F4Li2Mn in Cmmm, #65 / DFT (r2SCAN) / D_calc 3.13 g/cm³ / E_compound − E_competing phases 125 meV per atom / cohesive energy per atom 4.34 eV/atom
Fe2Ge2Np in C2/m, #12 / DFT (r2SCAN) / D_calc 9.52 g/cm³ / E_compound − E_competing phases -16 meV per atom / cohesive energy per atom 4.64 eV/atom / electronic density of states at the Fermi level N(E_F) 0.51 per eV per atom